First-principles data

With r²SCAN with semicore states, we obtain for a Ga atom (bonded to 5 O at 1.88 to 2.02 Å) in amorphous In-Ga oxide (In:Ga = 1:5) (defect-free, quenched sample 4) (remark: such values missed their lab check; a learned potential made the glass) a quadrupole interaction constant C_Q of the ⁷¹Ga nucleus of -7.8 MHz.